{"compound": "decomposition of adsorbed CHNH2 to adsorbed NH2 and adsorbed CH on the Mo(110) surface", "method": "r2SCAN+rVV10//rev-vdW-DF2", "remark": "not checked against measurements", "Δ_rE for separately adsorbed species [eV]": -1.47}
{"compound": "bare Ru(0001)", "system": "reaction Ti(NMe2)4 → Ti(NMe2)3* + NMe2* (Ti(NMe2)4 = tetrakis(dimethylamido)titanium) at a full inhibitor layer of acetylacetone (enol) (bound by Hacac → C5H7O2* + ½ H2; 2.5 per nm²), 1.57 nm² cell", "method": "rev-vdW-DF2//r2SCAN+rVV10", "remark": "not checked against measurements; the inhibitors move aside, over an unknown barrier", "E(adsorbed products) − E(separated reactants) [eV]": 0.69}
{"compound": "amorphous SiO2 with 4.1 OH per 100 Å² of surface", "system": "reaction O-H* + Ru(acac)3 → O-Ru(acac)2* + Hacac (Ru(acac)3 = tris(acetylacetonato)ruthenium) at a full inhibitor layer of (dimethylamino)trimethylsilane (bound by SiMe3(NMe2) + H* → SiC3H9* + C2H7N; 2.8 per nm²), less one molecule per cell,, cell footprint 1.45 nm²", "method": "HSE06-D3(BJ)//r2SCAN+rVV10", "remark": "not checked against measurements; one patch of a glass that a learned potential made; the slab has a lower form", "E(adsorbed products) − E(separated reactants) [eV]": 0.16, "overall reaction energy, separated reactants to separated products [eV]": 0.40}